[optB88-vdW//rev-vdW-DF2] Al(CH3CH(CH2)CH3)3 adsorbed on Al-terminated RuAl(100) precovered with 14.9 Al per nm², cell cross-section 1.61 nm^2 (remark: the same calculation in rev-vdW-DF2 missed its lab check on clean surfaces; an adsorbed state may be short-lived; the layer is metastable): ΔE_ads (negative for stable adsorption) = -1.38 eV